First-principles data

Crystal, Space group, Case, Theory, Remark, Result
Si₃N₄(0001) (β phase) covered by NH₂ at 6.0 per nm² and NH at 6.0 per nm², -, "etch step (*N)2(*NH)SiF + H2O(g) + H2O(g) → (*N)2SiF(OH)···*NH2 + H2O(g) (H2O adding across the Si-N back bond (to *NH), with a second H2O as the proton's relay), surface unit cell of 1.50 nm²", r2SCAN+rVV10, -, "q_Bader(Si, reacting atom) at the TS 3.25 e; q_Bader(N, reacting atom) at the TS -1.74 e"
Mo, Im-3m, "S trapped at a vacancy, S next to 13 Mo", RPBE on rescaled r2SCAN geometries, not checked against measurements, "interstitial S–vacancy binding energy without zero-point correction (positive = attractive) 5.29 eV; trapping energy of interstitial sulfur at the vacancy (positive if trapping is favourable, including r2SCAN zero-point energy) 5.34 eV"
"hydroxylated monoclinic HfO2(-111), with 2.3 terminal OH and 2.3 bridging OH per nm²", -, "O atom (bonded to H and O, and to Hf of the surface; donating an H bond to O) of intact adsorbed H2O2, coverage 0.76 per nm²", PBEsol ΔSCF on r2SCAN+rVV10 geometries, "its lab check passed, but had no case like this; less sure, as electrons probably drifted into a level that the hole pulls down", O 1s XPS peak position on a binding-energy scale zeroed at the adsorbate-free surface's vacuum level and calibrated with one measured line 538.73 eV; ΔBE(O 1s) vs. the substrate peak 3.39 eV
complex of N_Se and an adjacent in-plane V_Se in a free-standing 2H-phase MoSe₂ monolayer, -, -, r2SCAN+rVV10, not checked against measurements, pairing energy for neutral pair from neutral constituents (> 0 is attractive) 0.10 eV
the gas-phase dissociative ionization e⁻ + ClOF → ClF⁺ + O + 2 e⁻, -, -, B2GP-PLYP-D3(BJ)//ωB97X-D3(BJ), not checked against measurements, 0 K thermochemical threshold energy 14.13 eV
clean GaAs(111)A-(2×2) surface, -, "neutral C atom on As's site, surface cell area 1.66 nm²", r2SCAN+rVV10, a carrier lies partly on the slab's underside, mean length of the C atom's bonds to the host (in the second atomic layer (a fourfold site)) 2.02 Å; mean length of the C atom's bonds to the host (in the second atomic layer (a threefold site)) 1.95 Å; mean length of the C atom's bonds to the host (in the fourth atomic layer) 2.03 Å; average bond length between a C atom in the sixth atomic layer and its host neighbors 2.03 Å
cubic TiN, #225, "neutral V(Ti), rich limits from the elemental reference phases or the onset of spontaneous vacancy formation, neglecting secondary compound phases", RPBE on r2SCAN geometries, not checked against measurements, energy of formation at Ti-rich chemical potentials 1.76 eV; energy of formation at N-rich chemical potentials 0.00 eV
"SiCl₄ on a clean germanium (100) surface, p(2×2) reconstruction with asymmetric (buckled) dimers", -, "non-dissociative adsorption, θ = 0.78 nm⁻²", RPA@PBEsol//r2SCAN+rVV10, "not checked against measurements; at best metastable, as a reacted form is lower in r2SCAN+rVV10", adsorbate binding energy E_b (more negative = stronger binding) -0.36 eV